DFT results

Experimentally, CsCdAuS2 (orthorhombic) has a band gap of 3.06 eV. According to DD-r²SCANH with spin-orbit coupling, CsCdAuS2 (Cmme) (on the r2SCAN+rVV10 structure) has a calculated bandgap of 3.60 eV.